DFT results

With r2SCAN meta-GGA, we obtain for a neutral O vacancy (next to 2 Ir and 1 Ti) in TiIrO4 [Pmn21] (48-atom cell) (remark: doubtful: the average over energy may be far from the value at the Fermi level itself, and can even change the other way) a density of states within about 0.4 eV of the Fermi level of 0.316 states/eV per atom.
Calculations on W replacing Ta in TiTa2Ru6Al3 [P-3m1, trigonal] (doped with 12.5% tungsten) with r2SCAN meta-GGA yield a density of states within about 0.4 eV of the Fermi level of 0.423 states/eV per atom.
Calculations on a neutral Al vacancy (site 1 of 3) in ZrAl3 [C2/m, monoclinic] (cell size N_atoms = 32) with r2SCAN meta-GGA yield a density of states within about 0.4 eV of the Fermi level of 0.298 states/eV per atom.
With DFT-LDA, we obtain for Zr replacing Pb in PbO2 [Pnma, orthorhombic] (1 out of 8) (remark: doubtful: the average over energy may be far from the value at the Fermi level itself, and can even change the other way) a density of states within about 0.4 eV of the Fermi level of 0.404 states/eV per atom.
With optB88-vdW, we obtain for a neutral Ga vacancy (8-fold site) in CaIrGa3 [I4mm, tetragonal] (cell size N_atoms = 25) a density of states within about 0.4 eV of the Fermi level of 0.495 states/eV per atom.
With r2SCAN+rVV10, we obtain for W replacing Hf in HfTe3 [P2_1/m, monoclinic] (1 out of 8) a density of states within about 0.4 eV of the Fermi level of 0.282 states/eV per atom.
With HSE06 hybrid DFT, we obtain for Sb replacing Ge in BaMg2Zn2Ge2 [R-3m, rhombohedral] (1 out of 8) a density of states within about 0.4 eV of the Fermi level of 0.192 states/eV per atom.
With r2SCAN meta-GGA, we obtain for Pt2Si3 [P6_3/mmc, hexagonal] a density of states within about 0.4 eV of the Fermi level of 0.248 states/eV per atom.
With DFT (PBEsol), we obtain for Sc3Mn2IrSn3 [Amm2, orthorhombic] a density of states within about 0.4 eV of the Fermi level of 0.708 states/eV per atom, a spin polarisation near the Fermi level of -31.74 % and a largest spin moment on one atom of 2.887 μB.
With rev-vdW-DF2, we obtain for Br replacing Se in Sc5Se4 [I4/m, tetragonal] (1 out of 12) a density of states within about 0.4 eV of the Fermi level of 0.862 states/eV per atom.
Calculations on La2Ir2Cu [C2/m, monoclinic] with DFT-LDA yield a density of states within about 0.4 eV of the Fermi level of 0.612 states/eV per atom.
With r2SCAN meta-GGA, we obtain for a neutral In vacancy (site 1 of 2) in Zn3In2Ge3N8 [Cmm2] (32-atom cell) (remark: doubtful: the cell, or its vacuum, may be too small for this result) a density of states within about 0.4 eV of the Fermi level of 0.148 states/eV per atom.
With r2SCAN+D3(BJ), we obtain for a neutral Al vacancy in ordered Mg3Ga0.5Al0.5 [P4/mmm, tetragonal] (cell size N_atoms = 64) a density of states within about 0.4 eV of the Fermi level of 0.355 states/eV per atom.
Calculations on Cs replacing Ba (site 2 of 2) in Ba6NO3F2 [C2/m, monoclinic] (1 out of 18) with HSE06 hybrid DFT yield a density of states within about 0.4 eV of the Fermi level of 0.153 states/eV per atom.
Calculations on a neutral Mg vacancy (site 3 of 3) in ordered Mg0.875Zn0.125 [P3m1, trigonal] (cell size N_atoms = 72) with DFT (PBEsol) yield a density of states within about 0.4 eV of the Fermi level of 0.369 states/eV per atom.
With HSE06 hybrid DFT, we obtain for MnCo4Te6 [R-3, rhombohedral] (remark: not the ground state) a density of states within about 0.4 eV of the Fermi level of 0.327 states/eV per atom, a spin polarisation near the Fermi level of 43.97 % and a largest spin moment on one atom of 4.209 μB.
Calculations on Cu replacing Pd (4-fold site) in Sr2Pd3ZnSi4 [C222, orthorhombic] (1 out of 9) with r2SCAN+rVV10 yield a density of states within about 0.4 eV of the Fermi level of 0.374 states/eV per atom.
With r2SCAN+rVV10, we obtain for ordered Ta0.375Nb0.625Co [Cm, monoclinic] a density of states within about 0.4 eV of the Fermi level of 0.649 states/eV per atom.
Calculations on Sn substituting for Mn in L12 MnNi3 [Pm-3m] (25% Sn) with HISS yield a density of states within about 0.4 eV of the Fermi level of 0.258 states/eV per atom, a spin polarisation near the Fermi level of -12.63 %, a net spin moment of the cell of 23.08 μB and a largest spin moment on one atom of 4.228 μB.
Calculations on a neutral Zr vacancy (site 2 of 3) in Zr3S4Te2 [P3m1, trigonal] (cell size N_atoms = 36) with HSE06+D3(BJ) (remark: doubtful: the cell, or its vacuum, may be too small for this result) yield a density of states within about 0.4 eV of the Fermi level of 0.117 states/eV per atom.
With BEEF-vdW, we obtain for a neutral C interstitial in MnPd6Al [P4/mmm] (32-atom cell) a density of states within about 0.4 eV of the Fermi level of 0.683 states/eV per atom, a spin polarisation near the Fermi level of 6.65 %, a net spin moment of the cell of 16.13 μB and a largest spin moment on one atom of 3.903 μB.
With HSE06 hybrid DFT, we obtain for neutral interstitial Sc in ScHfZr6 [Amm2, orthorhombic] (cell size N_atoms = 32) a density of states within about 0.4 eV of the Fermi level of 0.712 states/eV per atom.
With r2SCAN meta-GGA, we obtain for MgCoNi2N [P4/mmm, tetragonal] a density of states within about 0.4 eV of the Fermi level of 0.450 states/eV per atom, a spin polarisation near the Fermi level of -31.21 %, a shear modulus (Hill average) of 88.07 GPa, a Young's modulus (Hill average) of 227.8 GPa, an elastic constant C11 of 323.8 GPa and an elastic constant C12 of 108.8 GPa.
With r2SCAN meta-GGA, we obtain for Co3AgCu [Pm, monoclinic] a density of states within about 0.4 eV of the Fermi level of 0.699 states/eV per atom, a spin polarisation near the Fermi level of -61.80 % and a largest spin moment on one atom of 2.036 μB.
With optB88-vdW, we obtain for Rb4CaCdSn2 [C2/m, monoclinic] a density of states within about 0.4 eV of the Fermi level of 0.439 states/eV per atom, a highest zone-centre vibration of the computed cell of 212.8 cm⁻¹ and an energy of mixing from Rb2CdSn and Rb2CaSn in the Cmcm structure of -20.59 meV/atom.
With HSE06 hybrid DFT, we obtain for Ga3AlP2Sb2 [P3m1] a density of states within about 0.4 eV of the Fermi level of 0.030 states/eV per atom.
With WC, we obtain for a neutral Rh-on-Sc antisite (14-fold site) in Sc6RhTe2 [P31m, trigonal] (cell size N_atoms = 27) a density of states within about 0.4 eV of the Fermi level of 0.950 states/eV per atom.
Calculations on a neutral Zr-on-Cu antisite in Zr3PdCu2Al3 [P31m, trigonal] (cell size N_atoms = 27) with DFT-LDA yield a density of states within about 0.4 eV of the Fermi level of 0.638 states/eV per atom.
With r2SCAN+SOC, we obtain for TaPtGe [P21/m] a density of states within about 0.4 eV of the Fermi level of 0.353 states/eV per atom.
With r2SCAN meta-GGA, we obtain for Al substituting for Ga (site 1 of 3) in La2Pd3InGa4 [C222] (1 in 12) a density of states within about 0.4 eV of the Fermi level of 0.541 states/eV per atom.
Calculations on CoAl2 [P4/mmm] with r2SCAN+SOC yield a density of states within about 0.4 eV of the Fermi level of 0.395 states/eV per atom.
Calculations on Zn replacing Cu in Mg4La2PtCu [Amm2, orthorhombic] (1 out of 4) with optB88-vdW yield a density of states within about 0.4 eV of the Fermi level of 0.625 states/eV per atom.